Relaxed structures from a DFT study of Bi on P's site at the In core of the 30° Shockley partial in InP (F-43m)

They can include metastable forms and reference structures, such as a clean host or a free molecule. Learned potentials proposed many of the starting structures, and made any amorphous part.

The defect in the perfect supercell (BiIn288P287, charge +2), relaxed in r2SCAN:
576
Lattice="21.7031 -20.4618 0 21.7031 20.4618 0 0 0 16.707" pbc="T T T"
P 21.709 -17.897 0
In 24.119 -17.049 0.002
P 16.879 -14.487 0
P 24.114 -14.491 0.001
In 19.291 -13.637 0.001
In 26.524 -13.642 0.002
P 12.056 -11.08 -0.001
P 19.289 -11.079 0
P 26.519 -11.084 0.002
In 14.467 -10.23 0
In 21.7 -10.23 0.001
In 28.929 -10.235 0.004
P 14.467 -7.671 -0.001
P 21.699 -7.672 0
P 28.93 -7.675 0.002
In 9.645 -6.82 0
In 16.878 -6.821 0
In 24.109 -6.82 0.001
In 31.343 -6.827 0.01
P 9.648 -4.261 0
P 16.877 -4.262 -0.001
P 24.104 -4.262 -0.001
P 31.277 -4.263 0.036
P 38.654 -4.262 0.038
In 4.831 -3.408 0
In 12.058 -3.411 0
In 19.287 -3.411 0
In 26.513 -3.409 -0.001
P 4.827 -0.85 0
P 12.058 -0.852 0
P 19.291 -0.853 -0.001
P 26.521 -0.85 0
P 33.741 -0.795 0.028
P 41.009 -0.845 0
In 0.013 0.007 0.002
In 7.238 -0.001 0.001
In 14.469 -0.003 0
In 21.7 0.001 -0.001
In 28.93 0.004 0.004
In 36.177 0.002 0.006
P 7.235 2.557 0.001
P 14.47 2.556 0
P 21.702 2.559 -0.001
P 28.934 2.562 -0.001
P 36.172 2.564 0
In 9.646 3.404 0.002
In 16.882 3.403 0
In 24.112 3.412 -0.001
In 38.584 3.417 0.002
P 9.644 5.962 0.002
P 16.884 5.962 0.001
P 24.114 5.97 -0.001
In 12.056 6.806 0.004
In 19.293 6.819 0.001
In 26.524 6.823 -0.001
In 33.758 6.824 -0.001
P 12.057 9.366 0.003
P 19.294 9.378 0.001
P 26.525 9.381 -0.001
In 14.484 10.175 0.027
In 21.705 10.232 0
In 28.935 10.235 -0.001
P 14.493 12.729 0.04
P 21.707 12.791 0
P 28.937 12.793 -0.001
In 24.118 13.643 0.001
P 24.125 16.202 0.001
In 19.351 17.056 0.026
In 33.636 -3.335 0.201
In 20.499 -17.049 2.088
P 20.496 -14.491 2.088
P 27.732 -14.493 2.089
In 15.673 -13.637 2.089
In 22.907 -13.641 2.089
P 15.672 -11.079 2.088
P 22.904 -11.083 2.089
P 30.141 -11.084 2.089
In 10.85 -10.229 2.088
In 18.084 -10.229 2.089
In 25.314 -10.233 2.091
P 10.851 -7.671 2.087
P 18.083 -7.671 2.088
P 25.311 -7.675 2.09
P 32.551 -7.677 2.094
In 13.261 -6.821 2.088
In 20.493 -6.821 2.089
In 27.721 -6.824 2.091
In 34.959 -6.828 2.095
P 6.034 -4.26 2.088
P 13.262 -4.262 2.087
P 20.491 -4.263 2.087
P 27.689 -4.265 2.102
In 8.444 -3.41 2.089
In 15.672 -3.411 2.088
In 22.9 -3.409 2.088
In 30.085 -3.406 2.12
In 37.382 -3.402 2.09
P 8.443 -0.852 2.089
P 15.674 -0.853 2.088
P 22.904 -0.851 2.087
P 1.215 -0.848 2.09
P 30.133 -0.845 2.095
P 37.381 -0.846 2.092
In 3.625 0.004 2.09
In 10.853 -0.003 2.09
In 18.085 -0.003 2.088
In 25.314 0.002 2.088
In 32.532 0.044 2.114
In 39.797 0.003 2.087
P 3.621 2.561 2.09
P 10.853 2.555 2.09
P 18.087 2.555 2.088
P 25.317 2.56 2.087
P 32.545 2.594 2.097
P 39.79 2.561 2.088
In 6.031 3.411 2.09
In 13.264 3.403 2.09
In 20.497 3.41 2.088
In 27.727 3.415 2.087
In 34.966 3.417 2.089
P 13.265 5.961 2.092
P 20.498 5.969 2.088
P 27.729 5.972 2.087
P 34.965 5.975 2.088
In 8.439 6.818 2.09
In 15.681 6.795 2.098
In 22.909 6.822 2.087
In 30.138 6.827 2.086
P 15.691 9.35 2.111
P 22.91 9.38 2.088
P 30.141 9.384 2.087
In 10.851 10.223 2.09
In 18.093 10.228 2.092
In 25.32 10.233 2.087
P 18.092 12.787 2.091
P 25.323 12.791 2.088
In 20.505 13.639 2.092
In 27.733 13.644 2.088
P 20.534 16.197 2.11
In 22.937 17.056 2.098
P 34.97 -4.264 2.151
P 21.704 -17.902 4.176
In 24.116 -17.05 4.177
P 16.878 -14.492 4.176
P 24.114 -14.492 4.177
In 19.29 -13.641 4.177
In 26.525 -13.641 4.178
P 12.055 -11.079 4.176
P 19.288 -11.082 4.177
P 26.524 -11.082 4.177
In 14.466 -10.229 4.177
In 21.698 -10.232 4.178
In 28.935 -10.231 4.178
P 14.466 -7.671 4.176
P 21.696 -7.674 4.177
P 28.933 -7.671 4.178
In 9.646 -6.819 4.176
In 16.877 -6.821 4.177
In 24.106 -6.821 4.179
In 31.342 -6.818 4.182
P 9.65 -4.261 4.176
P 16.875 -4.263 4.176
P 24.092 -4.263 4.181
P 31.338 -4.258 4.182
P 38.59 -4.262 4.176
In 4.836 -3.407 4.18
In 12.059 -3.411 4.177
In 19.285 -3.412 4.175
In 26.496 -3.406 4.189
In 33.75 -3.405 4.214
P 12.059 -0.853 4.177
P 19.29 -0.854 4.175
P 40.998 -0.85 4.177
P 4.829 -0.849 4.178
P 26.515 -0.848 4.178
P 33.753 -0.844 4.179
In 0.004 0.002 4.177
In 7.239 0.002 4.178
In 14.47 -0.003 4.177
In 21.699 0.001 4.176
In 28.924 0.008 4.181
In 36.167 0.003 4.179
P 7.237 2.56 4.178
P 14.471 2.555 4.178
P 21.702 2.559 4.175
P 28.93 2.566 4.178
P 36.169 2.561 4.176
In 9.647 3.41 4.178
In 16.883 3.399 4.18
In 24.111 3.413 4.175
In 31.335 3.431 4.185
In 38.582 3.412 4.177
P 9.647 5.969 4.178
P 16.888 5.956 4.185
P 24.114 5.971 4.175
P 31.343 5.986 4.178
In 12.058 6.817 4.179
In 19.295 6.818 4.178
In 26.523 6.824 4.175
In 33.758 6.826 4.177
P 12.059 9.377 4.179
P 19.298 9.377 4.18
P 26.526 9.382 4.175
In 14.471 10.225 4.181
In 21.708 10.23 4.179
In 28.935 10.236 4.174
P 14.473 12.784 4.179
P 21.709 12.788 4.179
P 28.938 12.793 4.175
In 16.884 13.641 4.178
In 24.12 13.642 4.178
P 24.132 16.2 4.184
In 19.3 17.053 4.179
In 20.498 -17.05 6.265
P 20.496 -14.492 6.264
P 27.732 -14.492 6.265
In 15.672 -13.64 6.265
In 22.907 -13.64 6.265
P 15.671 -11.082 6.264
P 22.906 -11.082 6.265
P 30.143 -11.082 6.266
In 10.85 -10.227 6.265
In 18.082 -10.231 6.265
In 25.317 -10.231 6.266
P 10.851 -7.669 6.265
P 18.081 -7.673 6.265
P 25.314 -7.672 6.265
P 32.554 -7.672 6.266
In 13.262 -6.82 6.265
In 20.491 -6.822 6.266
In 27.724 -6.819 6.266
In 34.968 -6.827 6.267
P 6.041 -4.261 6.265
P 13.263 -4.262 6.265
P 20.482 -4.264 6.265
P 27.717 -4.26 6.265
P 34.976 -4.268 6.265
In 8.449 -3.409 6.265
In 15.673 -3.412 6.265
In 22.887 -3.408 6.266
In 30.126 -3.407 6.266
In 37.385 -3.409 6.265
P 8.445 -0.851 6.265
P 15.675 -0.854 6.265
P 22.901 -0.85 6.265
P 37.377 -0.85 6.264
P 1.21 -0.85 6.265
P 30.135 -0.847 6.264
In 3.621 0.002 6.265
In 10.855 0 6.265
In 18.086 -0.007 6.266
In 25.309 0.006 6.265
In 32.544 0.012 6.264
In 39.79 0.002 6.265
P 3.619 2.56 6.265
P 10.854 2.559 6.265
P 18.09 2.551 6.266
P 25.314 2.563 6.264
P 32.548 2.57 6.263
P 39.789 2.56 6.264
In 6.03 3.411 6.266
In 13.265 3.408 6.266
In 20.499 3.409 6.266
In 27.722 3.418 6.264
In 34.962 3.415 6.264
P 13.266 5.967 6.266
P 20.501 5.967 6.265
P 27.728 5.976 6.264
P 34.964 5.973 6.264
In 8.44 6.82 6.266
In 15.677 6.815 6.266
In 22.911 6.82 6.265
In 30.134 6.836 6.264
P 15.68 9.375 6.267
P 22.914 9.378 6.265
P 30.14 9.392 6.264
In 10.85 10.23 6.266
In 18.09 10.23 6.266
In 25.323 10.232 6.265
P 18.09 12.79 6.266
P 25.325 12.789 6.265
In 20.502 13.642 6.266
In 27.735 13.643 6.265
P 20.506 16.2 6.264
In 22.916 17.054 6.265
P 24.093 -4.263 8.349
P 31.338 -4.257 8.349
In 26.496 -3.406 8.343
In 33.75 -3.404 8.318
P 33.752 -0.843 8.347
In 28.924 0.008 8.349
In 36.166 0.003 8.349
P 28.93 2.567 8.35
In 31.335 3.433 8.342
P 16.888 5.958 8.348
P 31.343 5.988 8.348
P 24.132 16.2 8.345
P 21.704 -17.901 8.353
In 24.116 -17.05 8.353
P 16.878 -14.491 8.352
P 24.114 -14.491 8.353
In 19.29 -13.64 8.353
In 26.525 -13.64 8.354
P 12.055 -11.078 8.353
P 19.288 -11.082 8.352
P 26.524 -11.082 8.354
In 14.466 -10.229 8.353
In 21.699 -10.231 8.353
In 28.935 -10.23 8.354
P 14.466 -7.671 8.353
P 21.697 -7.673 8.353
P 28.933 -7.671 8.353
In 9.646 -6.819 8.354
In 16.877 -6.82 8.354
In 24.107 -6.821 8.353
In 31.343 -6.817 8.351
P 9.65 -4.261 8.354
P 16.875 -4.262 8.354
P 38.591 -4.261 8.353
In 4.836 -3.407 8.35
In 12.059 -3.411 8.354
In 19.285 -3.412 8.356
P 12.059 -0.852 8.353
P 19.29 -0.854 8.355
P 40.998 -0.85 8.352
P 4.829 -0.849 8.352
P 26.515 -0.848 8.35
In 0.004 0.002 8.353
In 7.239 0.002 8.353
In 14.47 -0.003 8.354
In 21.699 0.001 8.355
P 7.237 2.56 8.353
P 14.471 2.556 8.353
P 21.702 2.559 8.354
P 36.169 2.562 8.351
In 9.648 3.41 8.353
In 16.883 3.401 8.352
In 24.111 3.413 8.355
In 38.582 3.412 8.352
P 9.647 5.969 8.354
P 24.114 5.971 8.354
In 12.058 6.818 8.353
In 19.295 6.819 8.353
In 26.524 6.824 8.354
In 33.758 6.826 8.352
P 12.059 9.378 8.353
P 19.298 9.377 8.351
P 26.526 9.382 8.354
In 14.471 10.226 8.352
In 21.708 10.23 8.352
In 28.935 10.236 8.355
P 14.473 12.785 8.355
P 21.709 12.788 8.351
P 28.939 12.793 8.354
In 16.883 13.641 8.354
In 24.12 13.642 8.352
In 19.3 17.053 8.351
In 20.499 -17.048 10.441
P 20.496 -14.491 10.441
P 27.732 -14.492 10.441
In 15.673 -13.636 10.44
In 22.907 -13.64 10.441
P 15.673 -11.078 10.441
P 22.904 -11.083 10.441
P 30.142 -11.083 10.442
In 10.85 -10.229 10.442
In 18.084 -10.229 10.441
In 25.314 -10.232 10.441
P 10.851 -7.671 10.442
P 18.083 -7.671 10.441
P 25.312 -7.674 10.441
P 32.551 -7.676 10.438
In 13.261 -6.82 10.442
In 20.494 -6.82 10.442
In 27.722 -6.823 10.441
In 34.958 -6.825 10.44
P 6.034 -4.26 10.441
P 13.263 -4.262 10.442
P 20.491 -4.262 10.443
P 27.689 -4.264 10.429
P 34.969 -4.262 10.379
In 8.444 -3.41 10.442
In 15.672 -3.411 10.443
In 22.9 -3.409 10.444
In 30.086 -3.406 10.413
In 37.382 -3.401 10.44
P 8.443 -0.851 10.441
P 15.675 -0.852 10.442
P 22.905 -0.851 10.442
P 1.216 -0.848 10.438
P 30.133 -0.844 10.433
P 37.381 -0.846 10.436
In 3.625 0.004 10.44
In 10.853 -0.002 10.441
In 18.085 -0.003 10.443
In 25.314 0.002 10.442
In 32.531 0.048 10.412
In 39.797 0.004 10.442
P 3.621 2.562 10.44
P 10.853 2.556 10.441
P 18.087 2.556 10.442
P 25.318 2.56 10.442
P 32.544 2.597 10.428
P 39.79 2.562 10.441
In 6.032 3.412 10.441
In 13.264 3.404 10.441
In 20.497 3.41 10.443
In 27.727 3.415 10.441
In 34.965 3.419 10.439
P 13.265 5.963 10.44
P 20.499 5.969 10.442
P 27.73 5.973 10.442
P 34.965 5.976 10.44
In 8.44 6.819 10.442
In 15.681 6.797 10.435
In 22.909 6.822 10.443
In 30.139 6.827 10.442
P 15.69 9.353 10.423
P 22.91 9.38 10.442
P 30.142 9.385 10.442
In 10.851 10.224 10.442
In 18.093 10.229 10.44
In 25.321 10.233 10.443
P 18.092 12.788 10.441
P 25.323 12.791 10.441
In 20.505 13.64 10.439
In 27.733 13.644 10.442
P 20.535 16.198 10.419
In 22.938 17.056 10.432
In 33.638 -3.329 12.333
P 21.709 -17.896 12.528
In 24.12 -17.048 12.529
P 16.879 -14.486 12.528
P 24.114 -14.49 12.529
In 19.292 -13.637 12.529
In 26.525 -13.641 12.529
P 12.056 -11.08 12.53
P 19.289 -11.079 12.529
P 26.52 -11.083 12.529
In 14.467 -10.229 12.53
In 21.701 -10.229 12.53
In 28.93 -10.233 12.528
P 14.467 -7.671 12.53
P 21.699 -7.671 12.53
P 28.931 -7.674 12.529
In 9.645 -6.819 12.53
In 16.878 -6.82 12.53
In 24.109 -6.82 12.531
In 31.345 -6.825 12.523
P 9.648 -4.261 12.53
P 16.877 -4.262 12.53
P 24.105 -4.262 12.531
P 31.279 -4.262 12.495
P 38.655 -4.261 12.49
In 4.831 -3.408 12.53
In 12.058 -3.411 12.531
In 19.287 -3.411 12.531
In 26.513 -3.409 12.532
P 12.059 -0.852 12.53
P 19.291 -0.853 12.53
P 26.521 -0.85 12.529
P 4.827 -0.85 12.529
P 33.739 -0.789 12.495
P 41.01 -0.844 12.528
In 0.014 0.008 12.527
In 7.238 -0.001 12.53
In 14.469 -0.002 12.531
In 21.701 0.001 12.531
In 28.93 0.004 12.525
In 36.176 0.003 12.522
P 7.235 2.557 12.53
P 14.47 2.557 12.53
P 21.703 2.559 12.53
P 28.934 2.562 12.529
P 36.172 2.565 12.528
In 9.647 3.404 12.53
In 16.882 3.404 12.531
In 24.112 3.412 12.53
In 31.343 3.419 12.53
In 38.584 3.418 12.527
P 9.644 5.963 12.53
P 16.884 5.962 12.53
P 24.114 5.97 12.53
P 31.346 5.977 12.53
In 12.056 6.808 12.529
In 19.293 6.819 12.53
In 26.524 6.823 12.531
In 33.758 6.824 12.53
P 12.057 9.367 12.53
P 19.294 9.378 12.53
P 26.526 9.382 12.53
In 14.483 10.18 12.509
In 21.705 10.232 12.531
In 28.935 10.235 12.53
P 14.492 12.735 12.496
P 21.707 12.791 12.53
P 28.938 12.793 12.53
In 16.891 13.638 12.535
In 24.119 13.644 12.53
P 24.125 16.202 12.528
In 19.351 17.057 12.504
In 20.516 -17.032 14.618
P 20.503 -14.477 14.618
P 27.722 -14.503 14.619
In 15.673 -13.639 14.618
In 22.914 -13.633 14.619
P 15.672 -11.08 14.618
P 22.908 -11.076 14.618
P 30.115 -11.11 14.619
In 10.85 -10.229 14.618
In 18.084 -10.23 14.619
In 25.319 -10.228 14.619
P 10.851 -7.671 14.618
P 18.083 -7.671 14.618
P 25.317 -7.67 14.619
P 32.507 -7.733 14.62
In 34.962 -7.079 14.625
In 13.261 -6.82 14.619
In 20.494 -6.821 14.619
In 27.727 -6.82 14.62
P 6.034 -4.26 14.618
P 13.262 -4.262 14.618
P 20.491 -4.262 14.618
P 27.723 -4.261 14.619
Bi 34.972 -4.261 14.617
In 8.444 -3.41 14.619
In 15.672 -3.411 14.619
In 22.9 -3.41 14.619
In 30.132 -3.401 14.619
In 37.62 -3.329 14.618
P 8.443 -0.851 14.619
P 15.674 -0.852 14.618
P 22.906 -0.851 14.618
P 1.212 -0.849 14.618
P 30.134 -0.846 14.618
P 37.421 -0.789 14.617
In 3.622 0 14.619
In 10.853 -0.002 14.619
In 18.085 -0.003 14.619
In 25.316 0.002 14.618
In 32.542 0.004 14.617
In 39.83 0.046 14.618
P 3.616 2.557 14.618
P 10.853 2.557 14.619
P 18.088 2.555 14.619
P 25.318 2.56 14.618
P 32.551 2.565 14.617
P 39.806 2.596 14.617
In 6.027 3.402 14.619
In 13.264 3.405 14.619
In 20.497 3.41 14.619
In 27.728 3.413 14.618
In 34.965 3.413 14.618
P 13.264 5.964 14.619
P 20.498 5.969 14.619
P 27.73 5.971 14.618
P 34.965 5.972 14.618
In 8.429 6.796 14.62
In 15.678 6.807 14.62
In 22.908 6.822 14.619
In 30.139 6.827 14.618
P 15.678 9.367 14.62
P 22.91 9.38 14.618
P 30.141 9.385 14.618
In 10.82 10.175 14.621
In 18.088 10.225 14.62
In 25.32 10.233 14.618
P 18.095 12.786 14.619
P 25.322 12.792 14.618
In 20.506 13.645 14.619
In 27.732 13.644 14.619
P 20.514 16.204 14.618
In 22.924 17.054 14.619
In 31.342 3.419 16.704
P 31.346 5.977 16.705
In 16.891 13.637 16.704
